DFT results

CdSnBr4 (C2/m); r²SCAN+rVV10; shear modulus: 8 GPa; Young's modulus: 22 GPa
Bi12Pd4Sr (Im-3), (1 0 0) surface plane; r²SCAN+rVV10; surface energy: 0.65 J/m2
Sn3Pd7Mn2 (P-3m1), (0001) surface plane; r²SCAN; work function: 4.42 eV
barium zincate (Cmcm); r²SCAN; electronic permittivity: 4.13; lowest optical vibration at Γ: 83 cm⁻¹; highest vibration at Γ, with the longitudinal shift: 661 cm⁻¹
AlTi8C4 (P63/mmc); r²SCAN; shear modulus: 81 GPa; Young's modulus: 206 GPa
NaAgTe (F-43m), no spin; r²SCAN+rVV10; volume: 26.6 Å³/atom
Rh3La4 (I-43d); r²SCAN+rVV10; net magnetic moment: 0.00 μB/atom
InPd3Er2 (P-3m1); r²SCAN (remark: 4f moments left out); net magnetic moment: 0.00 μB/atom